orthorhombic TiVGe2Si2 (space group F222)
functional: DFT (PBEsol)
DOS near E_F (about ±0.2 eV): 0.348 states/eV per atom

hexagonal InBC (space group P-6m2)
functional: DFT (PBEsol)
DOS near E_F (about ±0.2 eV): 0.241 states/eV per atom
avg. Fermi velocity v_F: 7.620 10⁵ m/s

monoclinic MnFe3 (space group P2/m)
functional: rSCAN
DOS near E_F (about ±0.2 eV): 0.759 states/eV per atom
avg. Fermi velocity v_F: 3.173 10⁵ m/s
spin polarization near the Fermi level: -64.28 %
maximum local spin moment: 3.478 Bohr magnetons

tetragonal Fe6PtNi (space group P4/mmm)
functional: WC
DOS near E_F (about ±0.2 eV): 0.921 states/eV per atom
spin polarization near the Fermi level: -59.28 %
maximum local spin moment: 2.741 Bohr magnetons

monoclinic SnGe3Te4 (space group Pm), -2% equibiaxial strain in (001)
functional: rev-vdW-DF2
remark: doubtful
DOS near E_F (about ±0.2 eV): 0.071 states/eV per atom

trigonal NaAuO2 (space group P-3m1)
functional: DFT (PBEsol)
DOS near E_F (about ±0.2 eV): 0.642 states/eV per atom
avg. Fermi velocity v_F: 2.078 10⁵ m/s

monoclinic TaW2Mo (space group P2/m), +0.75% equibiaxial strain in (001)
functional: DFT (PBEsol)
DOS near E_F (about ±0.2 eV): 0.386 states/eV per atom
avg. Fermi velocity v_F: 7.486 10⁵ m/s
strain energy per atom: 2.597 meV per atom
mean in-plane stress (negative in compression): 3.451 GPa

cubic Mn3GaN (space group Pm-3m), +0.5% equibiaxial strain in (001)
functional: DFT (PBE)
DOS near E_F (about ±0.2 eV): 0.728 states/eV per atom
spin polarization near the Fermi level: -29.67 %
maximum local spin moment: 1.049 Bohr magnetons
strain energy per atom: 0.863 meV per atom
mean in-plane stress (negative in compression): 2.473 GPa
experiment: unstrained Mn3GaN (cubic, Pm-3m): ordered moment 2.34 μB (for Mn, 4.2 K)

fcc Au
functional: DFT (PBE)
DOS near E_F (about ±0.2 eV): 0.273 states/eV per atom
avg. Fermi velocity v_F: 13.90 10⁵ m/s

ZrTi3Si3Ge (space group Pm)
functional: optB86b-vdW
DOS near E_F (about ±0.2 eV): 0.368 states/eV per atom

monoclinic Ti2CuAl3 (space group Cm), -1.5% equibiaxial strain in (010)
functional: DFT (PBE)
DOS near E_F (about ±0.2 eV): 0.736 states/eV per atom

NbWTe3S, freestanding sheet
functional: DFT (PBE)
DOS near E_F (about ±0.2 eV): 0.816 states/eV per atom

Ni2NCl (space group P-4m2)
functional: DFT (PBEsol)
DOS near E_F (about ±0.2 eV): 0.546 states/eV per atom
avg. Fermi velocity v_F: 1.457 10⁵ m/s

Ni5CoSi2Ge (space group Amm2)
functional: DFT (PBEsol)
DOS near E_F (about ±0.2 eV): 0.529 states/eV per atom

tetragonal TiNbRu4Al2 (space group P4/mmm), ε_biax = +2% in the (001) plane, all other strains zero
functional: vdW-DF
DOS near E_F (about ±0.2 eV): 0.682 states/eV per atom
strain energy per atom: 16.67 meV per atom
mean in-plane stress (negative in compression): 8.350 GPa

Sc2CO (space group R-3m)
functional: DFT (PBEsol)
DOS near E_F (about ±0.2 eV): 0.092 states/eV per atom

Ag2PdPbO4 (space group I-4m2), at 4.5 GPa
functional: DFT (PBEsol)
DOS near E_F (about ±0.2 eV): 0.426 states/eV per atom

rhombohedral SrZrPt2Bi2 (space group R3m), +2.25% equibiaxial strain in (0001)
functional: r2SCAN+rVV10
remark: doubtful
DOS near E_F (about ±0.2 eV): 0.069 states/eV per atom

orthorhombic Ta2Nb3C2N3 (space group Amm2), -1% equibiaxial strain in (001)
functional: r2SCAN meta-GGA
DOS near E_F (about ±0.2 eV): 0.474 states/eV per atom
strain energy per atom: 5.229 meV per atom
mean in-plane stress (negative in compression): -7.398 GPa

cubic MgLi2 (space group Fd-3m), ε_biax = +2% in the (001) plane, all other strains zero
functional: DFT (PBE)
DOS near E_F (about ±0.2 eV): 0.535 states/eV per atom

tetragonal V2N (space group I41/amd)
functional: LDA (VWN)
DOS near E_F (about ±0.2 eV): 0.857 states/eV per atom

rhombohedral ZrTiN2 (space group R-3m)
functional: DFT (PBEsol)
DOS near E_F (about ±0.2 eV): 0.387 states/eV per atom
avg. Fermi velocity v_F: 6.879 10⁵ m/s

PbCdTe2 (space group R-3m), +1% biaxial strain in the (0001) plane
functional: DFT (PBE)
remark: doubtful
DOS near E_F (about ±0.2 eV): 0.091 states/eV per atom

MgCd (space group Fd-3m)
functional: DFT (PBEsol)
DOS near E_F (about ±0.2 eV): 0.371 states/eV per atom
avg. Fermi velocity v_F: 12.26 10⁵ m/s